Calculated properties

According to collision-limit rate theory on PBE0-D3(BJ)//ωB97X-D3(BJ), the homogeneous gas reaction in which TiBr<sub>4</sub> and Al(CH<sub>3</sub>)<sub>2</sub>Cl swap ligands to yield TiBr<sub>3</sub>Cl and Al(CH<sub>3</sub>)<sub>2</sub>Br (remark: not checked against measurements; no saddle was found, and the real rate may be far lower) has a common logarithm of an upper bound on the second-order rate coefficient in cm³ molecule⁻¹ s⁻¹ at 100 °C in the infinite-pressure limit of -9.7, a common logarithm of an upper bound on the second-order rate coefficient in cm³ molecule⁻¹ s⁻¹ at 200 °C in the infinite-pressure limit of -9.6, a common logarithm of an upper bound on the second-order rate coefficient in cm³ molecule⁻¹ s⁻¹ at 300 °C in the infinite-pressure limit of -9.6 and a common logarithm of an upper bound on the second-order rate coefficient in cm³ molecule⁻¹ s⁻¹ at 400 °C in the infinite-pressure limit of -9.5.

According to collision theory for hard spheres 5 Å across, the gas-phase protolysis Cu(dmap)2 + HCl → Cu(dmap)Cl + Hdmap (Hdmap: 1-dimethylamino-2-propanol, dmap: 1-dimethylamino-2-propoxide) (remark: not checked against measurements; no saddle was found, and the real rate may be far lower) has a common logarithm of an upper bound on the second-order rate coefficient in cm³ molecule⁻¹ s⁻¹ at 100 °C in the infinite-pressure limit of -9.4, a common logarithm of an upper bound on the second-order rate coefficient in cm³ molecule⁻¹ s⁻¹ at 200 °C in the infinite-pressure limit of -9.4, a common logarithm of an upper bound on the second-order rate coefficient in cm³ molecule⁻¹ s⁻¹ at 300 °C in the infinite-pressure limit of -9.3 and a common logarithm of an upper bound on the second-order rate coefficient in cm³ molecule⁻¹ s⁻¹ at 400 °C in the infinite-pressure limit of -9.3.

According to collision theory for hard spheres 5 Å across, the gas-phase reaction MoOF4 + Si(NH2)3 → MoOF3 + SiF(NH2)3 (second reactant: a molecular model of a K centre, which is a threefold Si with an unpaired electron; surface modeled: silicon nitride) (remark: not checked against measurements; no saddle was found, and the real rate may be far lower; the pair has a much lower bound form, so the molecule may stay on the site instead; the pair may be trapped as a complex) has a common logarithm of an upper bound on the second-order rate coefficient in cm³ molecule⁻¹ s⁻¹ at 100 °C in the infinite-pressure limit of -9.5, a common logarithm of an upper bound on the second-order rate coefficient in cm³ molecule⁻¹ s⁻¹ at 200 °C in the infinite-pressure limit of -9.5, a common logarithm of an upper bound on the second-order rate coefficient in cm³ molecule⁻¹ s⁻¹ at 300 °C in the infinite-pressure limit of -9.4 and a common logarithm of an upper bound on the second-order rate coefficient in cm³ molecule⁻¹ s⁻¹ at 400 °C in the infinite-pressure limit of -9.4.

According to collision theory for hard spheres 5 Å across, the gas-phase oxidative addition Rh(acac) + HCl → RhH(acac)Cl (acac: acetylacetonate) (remark: not checked against measurements; no saddle was found, and the real rate may be far lower; needs a change of spin, so may be far slower; may be far slower at low pressure) has an upper-bound log10 k<sub>inf</sub> (singlet pathway, T = 100 °C, k<sub>inf</sub> in cm3 molecule-1 s-1) of -9.4, an upper-bound log10 k<sub>inf</sub> (singlet pathway, T = 200 °C, k<sub>inf</sub> in cm3 molecule-1 s-1) of -9.3, an upper-bound log10 k<sub>inf</sub> (singlet pathway, T = 300 °C, k<sub>inf</sub> in cm3 molecule-1 s-1) of -9.3 and an upper-bound log10 k<sub>inf</sub> (singlet pathway, T = 400 °C, k<sub>inf</sub> in cm3 molecule-1 s-1) of -9.3.